When Nb2Mo8Mn [C2/m] is calculated with DFT-r2SCAN, the magnetic moment per atom is 0.00 μB/atom.
When Mg4RhIn3 [P4/mmm] is calculated with DFT-r2SCAN, the real permittivity ε′ at 633 nm is -22 and the imaginary part of the dielectric function at 633 nm is 16.
We ran r2SCAN+rVV10 on RhAuBi3 [P21/c] and found that its number of 6p electrons per bismuth atom in filled states is 3.1 and its Bi 6p-band center vs. EF (occupied states) is -3.07 eV.
We ran r2SCAN+U on Mo2O2(PO4)(P2O7) [P-1] and found that its average Mo Bader charge is 2.85 e, its average P Bader charge is 3.91 e and its average O Bader charge is -1.34 e.